Calculated properties

O₂PdSr (P4/mmm) by DFT-PBEsol → bulk modulus B 122 GPa
TiTaW2Co12 (Amm2) by EAM (force field) → bulk modulus B 189 GPa
C₅Nb₃TaW (R3m) by PET-MAD-S 1.6 (machine-learned potential) → bulk modulus B 267 GPa
ordered In₀.₆Al₀.₄P (R3m) by PET-OMat-S (machine-learned potential) → bulk modulus B 67 GPa
altaite (PbTe) by GFN1-xTB (tight binding) → bulk modulus B 96 GPa [lab value: bulk modulus 41.3 GPa (cubic, from elastic constants)]
SnSi4C5 (P3m1) by PET-OMAD-S (machine-learned potential) → bulk modulus B 191 GPa
Sn2SeTe (R-3m) by SevenNet-0 (machine-learned potential) → bulk modulus B 37 GPa
CuAu-ordered GaP₀.₅As₀.₅ (P4̄m2) by PET-OMAD-S (machine-learned potential) → bulk modulus B 72 GPa
fcc Rh by SevenNet-0 (machine-learned potential) → bulk modulus B 253 GPa [lab value: bulk modulus 270.4 GPa (measurement temperature between 1 and 300 K)]
CdSSeZn (R3m) by Stillinger-Weber (force field) → bulk modulus B 68 GPa
HfZr3N4 (C2/m) by DFT-PBEsol → bulk modulus B 273 GPa
TaPt2Si3 (Pmc21) by PET-OMat-S (machine-learned potential) → bulk modulus B 172 GPa
bcc Fe (Im-3m) by DFT-PBEsol → bulk modulus B 224 GPa [lab value: bulk modulus 173 GPa (single crystal, from single-crystal elastic constants)]
NbPdSi₅W₂ (Cm) by PET-OMat-S (machine-learned potential) → bulk modulus B 184 GPa
Hg₃S₃Se₂TeZn₃ (P31m) by PET-OMAD-S (machine-learned potential) → bulk modulus B 57 GPa
AgCsO (Cmcm) by MACE-MPA-0 (machine-learned potential) → bulk modulus B 23 GPa
GaInO₆Sc₂ (R3) by MACE-MPA-0 (machine-learned potential) → bulk modulus B 162 GPa
BrNPb₂ (R3̄m) by PET-MAD-S 1.6 (machine-learned potential) → bulk modulus B 56 GPa
TeSnO4 (Cmmm) by SevenNet-0 (machine-learned potential) → bulk modulus B 155 GPa
As₂TiW (Imm2) by DFT-PBEsol → bulk modulus B 174 GPa
CaVS3 (P4mm) by SevenNet-0 (machine-learned potential) (remark: doubtful: it relaxed to a cell whose proportions differ from the given one's by over 8%) → bulk modulus B 42 GPa
W2NbCN2 (Cm), Cm order with 67% unlike pairs by PET-OMat-S (machine-learned potential) → bulk modulus B 313 GPa
wurtzite InP (P6₃mc) by DFT-r2SCAN → bulk modulus B 68 GPa [lab value: InP (cubic, F-43m): bulk modulus 71 GPa]
CHf (P6₃mc) by PET-MAD-S 1.6 (machine-learned potential) (remark: doubtful: the cell is unstable against strain in DFT) → bulk modulus B 154 GPa [lab value: CHf (Fm-3m): bulk modulus 241 GPa (298 K)]